Simulation summary

RPBE run on •Ga≡N3 defect near the interface of SiO2 on polar-face GaN, 0.7 Å into the GaN from interface 1, the Ga face, (0001), of GaN against SiO2, total charge 0, reaction: among the atoms of Ga-F + H2O, a step that breaks Ga-F, Ga-O and Ga-O and forms Ga-O, Ga-O and Ga-F (remark: one path at one site in one model; a more direct path may be much lower; not checked against measurements) finished: transition-state energy relative to the isolated neutral passivated site and gas-phase H2O = 0.97 eV
rev-vdW-DF2 run on clean Pt(111) single-crystal surface, ordered monolayer of the carboxylic acid C19H38O2 (R-COOH → RCOO* + ½ H2, R = octadecyl), grafting density 4.28 molecules/nm², 2 per simulation cell (remark: not checked against measurements) finished: average reaction energy per adsorbate (uncoated surface and gas as reference, negative = favourable) = -1.72 eV, area-normalised energy of reaction between the uncoated substrate and the vapour (negative when exothermic) = -7.4 eV/nm², φ (uncoated substrate) = 5.98 eV
RPBE on rescaled r2SCAN geometries run on Al3Ir (space group P63/mmc, #194), freestanding 0.64 nm thick membrane with (11-20) surface orientation, made, number of atomic layers: 3, T: 300 K, transport axis: [1-100] (remark: not checked against measurements) finished: conductance per unit width in the ballistic limit = 4.70 G₀/nm, ballistic electrical conductance divided by cross-section area = 0.562 ×10¹⁵ S/m², ballistic conductance per area normalized to the bulk value = 2.21, conductivity ratio σ/σ_bulk assuming equal, constant relaxation times = 1.79
r2SCAN with half a core hole run on amorphous In-Ga-Zn oxide (In:Ga:Zn = 2:1:2), O atom (of those within 4 Å) whose 1s level changes most at an O vacancy (charge 0) (remark: such values missed their lab check; a learned potential made the glass; some sites may ionize in a larger cell; some sites include a lasting rearrangement of the glass) finished: mean O K-edge XAS centroid shift over 27 sites, relative to the same atom in the defect-free structure = -0.08 eV, shift of the intensity-weighted mean energy of the oxygen K-edge absorption from the same atom's defect-free value, minimum over 27 sites = -0.48 eV, ΔE_centroid (O K-edge XAS, same atom with defect minus without, max over 27 sites) = 0.46 eV, SD (1σ) of the shift in O K-edge XANES centroid energy over 27 sites = 0.23 eV, site-matched ΔEc of the O K edge relative to the pristine host, averaged over 5 sites bonded to 2 In, 1 Ga and 1 Zn = -0.21 eV
rev-vdW-DF2 run on 2-atom rhenium cluster supported on monolayer PtSe2 in the 1T phase, unreacted adsorbed state (remark: the same calculation in r2SCAN+rVV10 missed its lab check; rests on an intact structure that is metastable against reacting with the surface) finished: energy of the heaped or upright form relative to the flat-lying form = -0.14 eV
harmonic transition-state theory on r2SCAN+rVV10//rev-vdW-DF2 run on surface reaction SiHI2_ads → SiI2_ads + H_ads on Ti5Si3(0001), Si/Ti termination (remark: the same calculation in rev-vdW-DF2 missed its lab check on barriers; run without spin, with rev-vdW-DF2's change with spin added; the program warned about an electronic state) finished: log10 of the forward rate constant in s⁻¹ at 200 °C = 8.3, log10 of the forward rate constant in s⁻¹ at 300 °C = 9.2, log10 of the forward rate constant in s⁻¹ at 400 °C = 9.8, log10 of the reverse rate constant in s⁻¹ at 300 °C, per site at unit coverages = 0.8
r2SCAN+rVV10 run on OH-covered monoclinic HfO2(-111) (2.3 terminal OH nm⁻², 2.3 bridging OH nm⁻²), band of the antisymmetric Hf-O stretch of O bonded to two Hf (mixed with the antisymmetric Hf-O stretch of O bonded to three Hf; one mode per cell) at the reacting site after the step O-H* + O-Hf(OH)3* → (O)2Hf(OH)2* + H2O (earlier: HfCl4 binds at O-H and loses Cl as HCl, then H2O replaces the grafted group's Cl with OH, releasing HCl (three times)), 1.3 nm² surface cell (remark: the product may have lower forms) finished: mean internuclear distance r of the bonds taking part in the stretch = 1.914 Å, longitudinal interatomic force constant (Cartesian IFC) of the bond = 23.1 eV/Å²
DFT (r2SCAN) run on amorphous multicomponent oxide with In, Ga and Zn cations in a mole ratio of 4:1:1, In atom (bonded to 6 O; 3.71 Å from the defect) at an O vacancy holding one H (charge -1; as H on metal; the missing O was bonded to 2 In, 1 Ga and 1 Zn; nearest metals Zn at 2.0 Å, In at 2.2 Å, In at 2.3 Å, Ga at 2.5 Å and Ga at 3.3 Å) (remark: such values missed their lab check, which had only other elements; a learned potential made the glass; it may ionize in a larger cell; metals trap two of the electrons, and in HSE06 such forms are almost never as stable as charge +1) finished: quadrupole coupling constant C_Q of ¹¹⁵In = 165 MHz, electric-field-gradient (EFG) asymmetry η = 0.85
r2SCAN+rVV10 run on indium-doped zinc blende ZnO, 12.5% of cation sites, with vacancy compensation on 6.25% of cation sites, fully relaxed, single Zn39In6O48 SQS finished: volume per cation site = 23.70 Å3
DFT (r2SCAN) run on cation-anion co-doped m-ZrO2 (P21/c), Sc on 6.25% of cation sites, H on 3.12% of anion sites, fully relaxed, single Zr30Sc2O62H2 SQS (remark: not checked against measurements) finished: ΔE vs. Pca2_1 = -55.3 meV per formula unit
DD-PBE0 on HSE06 geometries run on carbon (space group Fd-3m, #227), C–As complex (C_i–As_C), charge 0, spin 1/2, about Cs symmetry, nucleus: C with 4 C at 1.50 to 1.56 Å, 2.17 Å from the atom with the most spin, mean of 2 alike (remark: its atoms moved far from the named sites) finished: isotropic HFCC for ¹³C = 42.7 MHz, dipolar part of the ¹³C hyperfine interaction, (A∥ − A_iso)/2 = 3.90 MHz, net unpaired spin inside the atomic Voronoi polyhedron = 0.034 electrons
DFT (r2SCAN) run on HZO (space group Pc, #7), Y–Al complex (Y_Hf–Al_Zr), polar orthorhombic phase, alternating Hf/Zr (001) layers, charge state -2 (remark: such values missed their lab check) finished: O 1s XPS binding energy shift from the pristine host (initial-state approximation, one atom 4.1 Å away from the defect center) = -0.52 eV
r2SCAN+rVV10 run on Ru(0001) with 0.25 ML of O in hcp hollows, (2×2), band of the antisymmetric C-H stretch of CH3 bonded to Pt (6 modes per cell) at the reacting site after the step Pt(MeCp)Me3 → C9H15Pt* + H* (Pt(MeCp)Me3 dissociates at a C-H bond of the ring's methyl), 1.0 nm² surface cell (remark: such values missed their lab check in r2SCAN+rVV10; the product may have lower forms) finished: intensity-weighted centroid of the harmonic frequencies = 3109 cm^-1, anharmonic frequency (Morse estimate) = 2978 cm^-1, harmonic freq. (deuterated, H → D) = 2305 cm^-1
DFT (r2SCAN) run on Se-substituted polar orthorhombic ZrO2 (Pca2_1) with Se on 1.56% of the anion sites, Zr32O63Se cell at zero stress, coherent polarization reversal via the tetragonal structure (remark: not checked against measurements; the tetragonal structure is distorted) finished: ferroelectric switching barrier = 53.5 meV per formula unit, energy difference between the reversed and initial states at fixed dopant positions = 0.0 meV per formula unit, Ps along c (ΔP/2) = 53.9 μC cm⁻²
HSE06-D3(BJ)//r2SCAN+rVV10 with a ωB97M-V cluster correction run on OH/H-terminated Si0.5Ge0.5(100) (OH on Si and H on Ge in each dimer, alternating sides of the row), etch step (*Ge)2(*GeH)Si(OH) + HF(g) + HF(g) → (*Ge)(*GeH)SiF(OH) + *GeH + HF(g) (HF breaking the Si-Ge back bond, with a second HF as the proton's relay), fourfold-coordinated Si, initially 1.66 Å from O and 2.39/2.39/2.46 Å from its Ge neighbors, 2.39 Å bond dissociates, 1.22 nm² simulation cell (remark: not checked against measurements; a better way to the gas may need less; one random arrangement of the alloy) finished: desorption energy of the gas-phase product = 0.30 eV
DFT (r2SCAN) run on alpha-Al2O3 (space group R-3c), Bi on Al's site, charge +2 finished: on-site force constant of Bi along the softest direction = 35.8 eV/Å², intermediate principal on-site spring constant k_mid of bismuth = 44.4 eV/Å², on-site spring constant k_max of bismuth in the direction of greatest stiffness = 44.4 eV/Å²
r2SCAN ΔSCF on r2SCAN+rVV10 geometries run on OH-terminated anatase TiO2(001) (4.7 terminal OH nm⁻²), Cl atom (bonded to Si) of intact adsorbed Si(nPr)Cl3, adsorbed at a surface density of 0.78 × 10¹⁴ per cm² (remark: not checked against measurements; the real surface's full reconstruction is left out) finished: Cl 2p3/2 CLS vs. Cl bonded to Si in gas-phase Si(nPr)Cl3 = -1.33 eV, initial-state part of the Cl 2p3/2 shift (relative to Cl bonded to Si in gaseous Si(nPr)Cl3) = -0.14 eV, final-state (screening) part of the Cl 2p3/2 shift (relative to Cl bonded to Si in gaseous Si(nPr)Cl3) = -1.19 eV
DFT (PBEsol) run on trinickel aluminide (space group Pm-3m, #221), randomly distributed Al_Ni substitutional defects, 8% of Ni sites or 5.8 defects per 100 total sites, initial magnetic moments parallel finished: root mean square deviation (RMSD) of atomic positions from the lattice sites = 0.10 Å, largest eigenvalue of the strain tensor relative to the volume-matched perfect crystal, in any cell, accurate to within 2 points = 1.1 %
HSE06-D3(BJ) on r2SCAN+rVV10 geometries run on one F atom on free-standing monolayer h-BN with a six-atom hole (one ring), at the top of the permeation barrier (remark: the top is no saddle, but the path's highest minimum) finished: net spin magnetisation = 1 μ_B, computed Γ–Γ electronic gap with 66 membrane atoms per supercell = 0.46 eV
HISS run on O vacancy near the amorphous La2O3/amorphous SiO2 interface, site in the amorphous SiO2 film, 4.6 Å off interface 2, CN = 2 (Si) (remark: one site in one model; a metastable level in HSE06; the same calculation in HSE06 missed its lab check) finished: (0/-1) charge transition level above the a-La2O3 VBM = 5.24 eV, (-1/-2) charge transition level above the a-La2O3 VBM = 5.09 eV
HSE06 on r2SCAN geometries run on amorphous In-Ga-Zn oxide (In:Ga:Zn = 1:3:6), O atom (bonded to 1 Ga and 3 Zn; 3.91 Å from the defect) at interstitial H (charge +1; as a hydroxyl; nearest metals Ga at 2.4 Å, Ga at 2.5 Å, Zn at 2.8 Å, In at 3.4 Å and Zn at 3.5 Å) (remark: such values missed their lab check; a learned potential made the glass) finished: nuclear quadrupole coupling constant C_Q of ¹⁷O = 3.02 MHz
r2SCAN+rVV10 run on one Cl2 molecule on free-standing monolayer h-BN with a 16-atom hole (four rings, fused as in pyrene) whose 10 rim atoms each carry one H, the relaxed defect's two sides differ, and one is called the upper (remark: r2SCAN+rVV10 missed its lab check on the few such cases measured; bonds of the sheet break open; the molecule pulls one of the sheet's atoms from its place; HCl comes free of the sheet; one such state, which may not be the lowest) finished: energy relative to the free gas (dissociated) = -2.59 eV
DFT (r2SCAN) run on GaN in the flat-layer P6_3/mmc-type hexagonal structure (planarity imposed), with Ca on 12.5% and Sn on 12.5% of cation sites, fully relaxed, single Ga36Ca6Sn6N48 SQS (remark: not checked against measurements) finished: ΔE relative to wurtzite = 354.8 meV per formula unit
r2SCAN+rVV10 run on one Mn adatom at the triangular-microfaceted B step of the Re(0001) surface (remark: this method missed its lab check on barriers) finished: hopping activation energy on the upper side of the step, on the terrace = 0.107 eV, barrier to adatom hopping along the ascending step edge, on the lower terrace side = 0.215 eV, energy barrier for an adatom at the upper step edge to hop down to the lower terrace = 0.429 eV, Ehrlich-Schwoebel (ES) barrier, hopping mechanism, as descent saddle minus terrace saddle = 0.550 eV
hybrid DFT (HSE06) run on MgZnO2 (space group Pmc21), Pt on Zn's site, an ordered alloy finished: ZPL (h⁺ capture at q = 0) = 2.46 eV, structural relaxation energy after a defect of charge 0 captures a hole = 1.54 eV, average phonon energy ⟨ħω⟩ for hole trapping at a defect of charge 0 = 40 meV, lower bound on the electron–phonon coupling strength (Huang–Rhys S) for hole capture at defect charge 0 = 38.1, classical barrier height Eb for nonradiative h⁺ capture at q = 0 = 0.14 eV, peak photon energy emitted if hole capture by the 0 charge state is radiative = 0.92 eV
PBEsol ΔSCF on r2SCAN+rVV10 geometries run on α-cristobalite SiO2(101) with 4.9 Q³ silanols/nm², surface O atom (bonded to H and Si, and to Ga of the adsorbate; donating an H bond to O; 0.1 Å below the adsorbate-free surface's top heavy atom) beside the adsorbed product of the step O-GaEt2* + O3 → O-GaEt(OOOEt)* (earlier: GaEt3 binds at O-H and loses Et as C2H6), adsorbed at a surface density of 0.61 × 10¹⁴ per cm² (remark: its lab check passed, but had no case like this; the product may have lower forms) finished: binding energy Eb of the oxygen 1s level with respect to the vacuum level of the surface without adsorbates (calibrated to one measured line) = 539.28 eV, O 1s CLS relative to the substrate component = 1.33 eV
hybrid DFT (HSE06) run on Li and Ta co-doped wurtzite GaN (4.17% and 4.17% of cation sites, respectively), fully relaxed, single Ga44Li2Ta2N48 SQS (remark: the same calculation in r2SCAN+rVV10 missed its lab check) finished: ε∞ perpendicular to c = 5.17, high-frequency dielectric constant parallel to the c axis = 5.35
LDA on r2SCAN+rVV10 geometries run on polar Pca2_1 Hf0.5Zr0.5O2(001) slab between the Ti faces of two TiN(111) electrodes shorted together, 8 cation planes thick, ordered alloy, rock-salt TiN strained to fit the film, abrupt single-domain model, polarization counted from cubic fluorite, with Zr in place of all the outermost cations at its top interface, at the bottom electrode (remark: the same calculation in r2SCAN+rVV10 missed its lab check; a band edge may be pinned at the Fermi level; electrons in the film probably pin an interface's barrier; includes any change in the interface's bonding) finished: n-type SBH difference between polarization states (away from minus toward the electrode) = 0.38 eV
HISS run on diamond cubic silicon (space group Fd-3m, #227), C–Sb complex (C_i–Sb_Si), total magnetic moment 0 μB for q = +1 and 1 μB for q = 0 (remark: other motions may carry the capture; such barriers missed their lab check, and real ones can be far lower) finished: nonradiative electron capture barrier in the Marcus approximation, charge state +1 before capture = 0.23 eV
RPBE//r2SCAN+rVV10 run on pristine β-Mo2N(001), etch step *NH + HCl(g) → Cl (on 2 Mo) + *NH-H (HCl splitting its H-Cl bond; once the site has reacted with 1 HCl), 1.44 nm² supercell (remark: not checked against measurements; a barrierless path may exist; a higher saddle may lie on the way; a lower path may exist; its electronic state is in doubt; r2SCAN+rVV10's magnetism here may be an artefact; the saddle covers only a later part of the step; the saddle covers only part of the step; the surface is metastable, as it has a lower form) finished: barrier height for the reverse reaction = 0.40 eV
PBEsol ΔSCF on r2SCAN geometries run on 4H-silicon carbide, F–C complex (F_C–C_Si), 4H polytype, charge -3, on the Si site with 4 C at 1.89 to 1.90 Å, atom: C with 1 F at 1.42 Å and 3 Si at 1.86 to 1.87 Å, 1.4 Å from the defect (remark: such values missed their lab check) finished: C 1s core-level shift relative to the same site in the perfect crystal = 0.38 eV, ΔEB(C 1s) relative to the perfect-crystal C site average = 0.41 eV
PW6B95-D3(BJ)//ωB97X-D3(BJ) (ωB97X-V for some structures) run on intermediate complex in the ligand exchange NiCl2 + AlI3 → NiClI + AlClI2 in the gas phase, S = 1, with both the original and the newly formed bonds (remark: not checked against measurements) finished: ΔH_298 with respect to the isolated reactants = -180.2 kJ/mol